amorphous SiO$_2$ with 4.1 OH/nm², reaction O-H* + Ru(EtCp)2 → O-Ru(EtCp)* + EtCpH (Ru(EtCp)2 = bis(ethylcyclopentadienyl)ruthenium) at a full inhibitor layer of pivalic acid (bound by tBuCOOH + OH* → C5H9O2* + H2O; 2.8 per nm²), 10 Pa gas pressure, 1.45 nm² cell by transition-state theory on r2SCAN+rVV10 (remark: not checked against measurements; one patch of a glass that a learned potential made; the slab has a lower form; with estimated vibrations) → activation energy of the reaction from the adsorbed state, from the local Arrhenius slope at 250 °C 3.34 eV, log10(A / s⁻¹) for the reaction from the adsorbed state at 250 °C 11.1, log10 of the first-order rate constant for reaction of the adsorbed species, in s⁻¹, at 250 °C -21.1, log10 of the reverse rate constant in s⁻¹ at 250 °C 6.4, log10 of the reactive uptake coefficient at 250 °C -34.0
clean TiN(100) surface, reaction [CH3O]* + Mo(NtBu)2(NMe2)2 → NMe2* + [CH3O]Mo(NtBu)2(NMe2) (Mo(NtBu)2(NMe2)2 = bis(tert-butylimido)bis(dimethylamido)molybdenum) at a full inhibitor layer of trimethoxy(propyl)silane (bound by Si(nPr)(OMe)3 → SiC5H13O2* + CH3O*; 1.7 per nm²), 10 Pa gas pressure, 1.78 nm² cell by transition-state theory on rev-vdW-DF2//r2SCAN+rVV10 (remark: not checked against measurements; a higher saddle may lie on the way; an unconfirmed saddle; its electronic state is in doubt; with estimated vibrations) → activation energy of the reaction from the adsorbed state, from the local Arrhenius slope at 250 °C 1.94 eV, log10 of the first-order rate constant for reaction of the adsorbed species, in s⁻¹, at 250 °C -10.1
bare ruthenium(0001), reaction BuCN → C5H8N* + H* (by C-H scission; BuCN = pentanenitrile), 10 Pa gas pressure, 1.01 nm² cell by transition-state theory on r2SCAN+rVV10 (remark: this method missed its lab check on sticking probabilities) → activation energy of the reaction from the adsorbed state, from the local Arrhenius slope at 250 °C 0.62 eV, log10(A / s⁻¹) for the reaction from the adsorbed state at 250 °C 12.8, log10 of the first-order rate constant for reaction of the adsorbed species, in s⁻¹, at 250 °C 6.8, log10 of the reverse rate constant in s⁻¹ at 250 °C 7.3, log10 of the reactive uptake coefficient at 250 °C 0.0
non-crystalline Si$_3$N$_4$ with 4.3 surface NH$_2$ and 4.3 surface NH per square nanometer, reaction EtOH → OEt* + H* (by O-H scission, opening one of the surface's Si-N bonds; EtOH = ethanol), 10 Pa gas pressure, 1.16 nm² cell by transition-state theory on r2SCAN+rVV10 (remark: this method missed its lab check on sticking probabilities; its edge-sharing tetrahedra may be unusually reactive; one patch of a glass that a learned potential made; the slab has a lower form) → activation energy of the reaction from the adsorbed state, from the local Arrhenius slope at 250 °C 1.24 eV, log10(A / s⁻¹) for the reaction from the adsorbed state at 250 °C 11.8, log10 of the first-order rate constant for reaction of the adsorbed species, in s⁻¹, at 250 °C -0.2, log10 of the reverse rate constant in s⁻¹ at 250 °C -1.5, base-10 logarithm of the per-site forward rate in s⁻¹ at 250 °C, assuming no reverse reaction -4.8
Si0.5Ge0.5(100)-(2×1), with one H on each dimer atom, reaction PH3 → PH2* + H* (opening one of the surface's Si-Ge bonds), 1.22 nm² cell, gas at 10 Pa by transition-state theory on rev-vdW-DF2//r2SCAN+rVV10 (remark: this method missed its lab check on sticking probabilities; one random arrangement of the alloy) → activation energy of the reaction from the adsorbed state, from the local Arrhenius slope at 250 °C 1.48 eV, log10 of the first-order rate constant for reaction of the adsorbed species, in s⁻¹, at 250 °C -3.2, log10 of the reverse rate constant in s⁻¹ at 250 °C -2.3, base-10 logarithm of the per-site forward rate in s⁻¹ at 250 °C, assuming no reverse reaction -11.8
bare molybdenum(110), reaction MoO2Cl2 → MoOCl2* + O* at a full inhibitor layer of N,N-dimethylaniline (bound by PhNMe2 → C8H10N* + ½ H2; 2.0 per nm²), 10 Pa gas pressure, 1.54 nm² cell by transition-state theory on optB88-vdW//r2SCAN+rVV10 (remark: not checked against measurements; an unconfirmed saddle; with estimated vibrations) → activation energy of the reaction from the adsorbed state, from the local Arrhenius slope at 400 °C 0.60 eV, log10 of the first-order rate constant for reaction of the adsorbed species, in s⁻¹, at 400 °C 8.7, log10 of the reverse rate constant in s⁻¹ at 400 °C 12.2, base-10 logarithm of the per-site forward rate in s⁻¹ at 400 °C, assuming no reverse reaction 4.2
amorphous HfO$_2$ with 6.7 OH/nm², reaction O-H* + HfCp(NMe2)3 → O-Hf(C5H5)(NMe2)2* + HNMe2 (HfCp(NMe2)3 = (cyclopentadienyl)tris(dimethylamido)hafnium) at a full inhibitor layer of acetylacetone (enol) (bound by Hacac + OH* → C5H7O2* + H2O; 3.3 per nm²), 10 Pa gas pressure, 1.19 nm² cell by transition-state theory on rev-vdW-DF2//r2SCAN+rVV10 (remark: not checked against measurements; a higher saddle may lie on the way; a surface atom is drawn up, over an unknown barrier; an unconfirmed saddle; one patch of a glass that a learned potential made; with estimated vibrations) → activation energy of the reaction from the adsorbed state, from the local Arrhenius slope at 250 °C 2.15 eV, log10 of the first-order rate constant for reaction of the adsorbed species, in s⁻¹, at 250 °C -12.6, log10 of the reverse rate constant in s⁻¹ at 250 °C 6.2, log10 of the reactive uptake coefficient at 250 °C -26.9
bare W(110), reaction C4H11OSi* + H2O → SiMe3(OMe) + OH* at a full inhibitor layer of methoxytrimethylsilane (bound by SiMe3(OMe) → SiC4H11O* + ½ H2; 2.7 per nm²), 1.48 nm² cell, gas at 10 Pa by transition-state theory on r2SCAN+rVV10 (remark: this method missed its lab check on layers' densities and losses; some of the layer's molecules broke further as it was packed) → activation energy of the reaction from the adsorbed state, from the local Arrhenius slope at 250 °C 0.55 eV, log10(A / s⁻¹) for the reaction from the adsorbed state at 250 °C 11.2, log10 of the first-order rate constant for reaction of the adsorbed species, in s⁻¹, at 250 °C 5.9, log10 of the reverse rate constant in s⁻¹ at 250 °C 1.7, log10 of the reactive uptake coefficient at 250 °C -6.3
bare copper(111), reaction pyrrole → NC4H4* + H* (by N-H scission), 10 Pa gas pressure, 0.88 nm² cell by transition-state theory on optB88-vdW//r2SCAN+rVV10 (remark: r2SCAN+rVV10 missed its lab check on sticking probabilities) → activation energy of the reaction from the adsorbed state, from the local Arrhenius slope at 250 °C 1.12 eV, log10 of the first-order rate constant for reaction of the adsorbed species, in s⁻¹, at 250 °C 1.8, log10 of the reverse rate constant in s⁻¹ at 250 °C 5.1, log10 of the reactive uptake coefficient at 250 °C -8.3
amorphous Al$_2$O$_3$ with 7.2 OH/nm², reaction O-H* + MoO2Cl2 → O-MoO2Cl* + HCl at a full inhibitor layer of bis(dimethylamino)dimethylsilane (bound by SiMe2(NMe2)2 + H* → SiC4H12N* + C2H7N; 1.8 per nm²), less one molecule per cell,, 10 Pa gas pressure, 1.11 nm² cell by transition-state theory on ωB97M-V//r2SCAN+rVV10 (remark: not checked against measurements; one patch of a glass that a learned potential made; the slab has a lower form; with estimated vibrations) → activation energy of the reaction from the adsorbed state, from the local Arrhenius slope at 400 °C 0.82 eV, log10 of the first-order rate constant for reaction of the adsorbed species, in s⁻¹, at 400 °C 7.1, log10 of the reverse rate constant in s⁻¹ at 400 °C 8.0, Arrhenius desorption energy E$_{des}$ of the gaseous product, T = 400 °C 0.41 eV, log10 k$_{des}$ (k$_{des}$ in s⁻¹) for the gaseous product at 400 °C 12.5, log10 of the reactive uptake coefficient at 400 °C -0.5
amorphous Ta2O5 with 4.7 OH per nm², reaction [C4H9S]* + MoCl5 → Cl* + [C4H9S]MoCl4 at a full inhibitor layer of butanethiol (bound by BuSH + OH* → C4H9S* + H2O; 3.1 per nm²), 1.27 nm² cell, gas at 10 Pa by transition-state theory on HSE06-D3(BJ)//r2SCAN+rVV10 (remark: not checked against measurements; a higher saddle may lie on the way; from a constrained structure, not a true saddle; one patch of a glass that a learned potential made; the products lie above the transition state; the slab has a lower form; with estimated vibrations) → activation energy of the reaction from the adsorbed state, from the local Arrhenius slope at 400 °C 0.28 eV, log10 of the first-order rate constant for reaction of the adsorbed species, in s⁻¹, at 400 °C 11.1